Crystal & Symmetry & Case & Functional & Result \\
\hline
PtNiMo2Ti8 & No. 139 & - & EAM (force field) & volume per atom 16.5 Å3/atom \\
Al4P2BiSb & No. 115 & - & r2SCAN meta-GGA & calculated E_gap 0.60 eV \\
Ga2ZnSeS3 & No. 8 & - & DFT (PBEsol) & volume per atom 21.1 Å3/atom \\
Mg5STe4 & No. 119 & - & PBEsol+D3(BJ) & incompressibility 42 GPa \\
SnGe6C & No. 156 & +2.25% strain along [0001], no Poisson relaxation & r2SCAN meta-GGA & average nearest-neighbour interatomic distance 2.342 Å; shortest C–neighbor distance in the first coordination shell 2.044 Å; longest C bond length in the first coordination shell 2.044 Å \\
CsMg4PAs2 & P4/mmm & +2% biaxial strain in the (100) plane & DFT (PBEsol) & volume per atom 26.5 Å3/atom \\
AlB2-type titanium diboride & No. 191 & - & r2SCAN meta-GGA & average DOS within approximately ±0.2 eV of the Fermi level 0.130 states/eV per atom \\
Rb2TeS2 & No. 36 & - & DFT (PBEsol) & electron band mass 0.56 m0 \\